Calculated properties

Within DFT-PBEsol, La4Cd2Zn2Sb3PO4 (space group Fmm2) is found to have a mean interatomic distance between phosphorus and its 4 nearest neighbouring atoms of 2.594 angstrom.
Within DFT-PBEsol, ordered ZnSiAs1.5P0.5 (space group C2, #5) is found to have a mean interatomic distance between phosphorus and its 4 nearest neighbouring atoms of 2.311 angstrom and a mean interatomic distance between arsenic and its 4 nearest neighbouring atoms of 2.401 angstrom.